When rhombohedral TiMn3O8 (space group No. 166) is calculated with r2SCAN+U+rVV10, the ∂Eg/∂p is -27.4 meV/GPa, the calculated hydrostatic deformation potential of the gap (dE_g/dlnV) is 1.22 eV, the calculated logarithmic volume derivative of the minimum direct bandgap is 0.63 eV, the d(log moment)/d(log volume) is 0.10 and the incompressibility K is 44.8 GPa.